Computed values

[PBEsol] Si: the Si(001) surface with 1 B, 1 Cl and 3 H added, and 1 Si removed, structure 2c2295: total energy change from the initial state = -3.00 eV